DFT results

Task: estimate the RPBE ΔSCF on r2SCAN+rVV10 geometries result for a Ru atom (bonded to 4 O) of intact adsorbed RuO4 on Mo(110)-(2×1) with 0.5 ML of O in threefold hollow sites (coverage 0.89 per nm²) (remark: its lab check passed, but had no case like this; partly dissociated, with a bond stretched by over 18%; its calibration, in a metal, may not carry over; at best metastable, as a reacted form is lower; a bond of the surface opens; less sure for a transition metal in a compound).
Answer: core-level Ru 3d5/2 binding energy (from the Fermi level, calibrated to one measured line) 281.05 eV

Task: estimate the ωB97M-V//ωB97X-D3(BJ) result for the gas-phase dissociative ionization e⁻ + [AlMe2Cl]2 → AlMe2Cl⁺ + AlMe2Cl + 2 e⁻ (remark: not checked against measurements).
Answer: thermochemical threshold energy at 0 K 10.82 eV

Q: What does rev-vdW-DF2 give for the V-for-S substitution in freestanding monolayer 2H-MoS₂ (remark: a lower bound, as the guest's own compounds aren't counted; not checked against measurements)?
A: The formation energy when neutral (Mo-rich, with V from bcc V) is 2.70 eV and the formation energy when neutral (S-rich, with V from bcc V) is 4.04 eV.

Task: estimate the ωB97M-V/C-PCM//B3LYP-D4 result for the aqueous cleavage of the Ga-O bond of Ga(OH)2(H2O)-OSn(OH)3 (a cluster model of an oxide of In, Ga, Zn or Sn, such as IGZO or ITO) by water (3 further explicit waters, in pure water, hydrolysis) (remark: this method missed its lab check; includes the metal's uptake of water; the metal may hold too few waters; forms with a further bridge, which can be much lower, were left out).
Answer: Gibbs energy of the reactant complex relative to the separated reactants (25 °C) -49.6 kJ/mol, Gibbs energy of the transition state relative to the separated reactants (Ga-O breaks, 25 °C) -21.0 kJ/mol and Gibbs energy of the product complex relative to the separated reactants (25 °C) -39.8 kJ/mol

Task: estimate the TASK on r2SCAN geometries result for In₂O₃ (Ia-3) doped on O sites at an atomic ratio F/(F + O) = 4.17% (1.9×10²¹ cm⁻³) (periodic array of neutral dopants, at the undoped r2SCAN lattice, no spin-orbit coupling) (remark: not checked against measurements).
Answer: band velocity relative to the undoped band's (corrected for the array's band folding, at the Fermi surface) 1, spectral weight kept by the unfolded band (at the Fermi surface) 99 %, share of the band on F (at the Fermi surface) 0.9 % and share of the band on the replaced atom before doping (at the Fermi surface) 1.9 %

Task: estimate the HSE06+rVV10 on r2SCAN+rVV10 geometries result for individual Pd atom on free-standing graphene with a pore-6 defect (six atoms of one ring removed), its 6 edge atoms each decorated with a single F (remark: the same calculation in r2SCAN+rVV10 missed its lab check).
Answer: binding energy (at its deepest site, against the free atom, positive if bound) 1.43 eV, energy relative to the free atom (at the transition state for passing through) 0.87 eV, energy relative to an adatom on the pristine sheet (at its deepest site) -0.24 eV and energy relative to an adatom on the pristine sheet (at the transition state for passing through) 2.05 eV

Task: estimate the a collision-limit estimate on r2SCAN-D4//PBE0-D3(BJ) result for the gas-phase reaction GaCl(NMe2)2 → Ga(NMe2)2 + Cl (remark: not checked against measurements).
Answer: log10 of an upper bound on the high-pressure rate constant in s⁻¹ (200 °C) -30.5, log10 of an upper bound on the high-pressure rate constant in s⁻¹ (300 °C) -22.2 and log10 of an upper bound on the high-pressure rate constant in s⁻¹ (400 °C) -16.4

Q: What does r2SCAN with HSE06 band edges + a polaron self-interaction correction give for zirconium replacing tantalum (Zr(Ta)) in B-Ta₂O₅ (remark: less sure for a partly filled d or f shell; a charge may not be stable; the host's gap is unsure; this method missed its lab check)?
A: The transition level above valence band (+1/0) is 0.80 eV, the transition level below conduction band (+1/0) is 3.94 eV, the transition level above valence band (0/-1) is 0.82 eV and the transition level below conduction band (0/-1) is 3.92 eV.